crystal, symmetry, system, functional, calculated energy gap [eV]
PbSi₇C₈, "P3m1, #156", -, GFN1-xTB (tight binding), 1.5
orthorhombic NbKO₃, -, started as Amm2, RPBE, 2.7
AlGa₂In₃P₆, "Cm, #8", -, HSE03, 1.8
Pd₄GeSi, "P6̄, #174", "-2.25% biaxial strain in the (0001) plane, other dimensions held", PBE, 0.0
ZnHgNCl, "P3m1, #156", on the lattice of CdZnNCl, r2SCAN+D3(BJ), 0.0
Si₈CGe₇, "Amm2, #38", -, r2SCAN, 0.0
Na₂S, "P6₃/mmc, #194", -, LDA, 1.7
AlGa₂InO₆, "R3, #146", "+3% uniaxial strain along [0001], other dimensions held", LDA, 2.3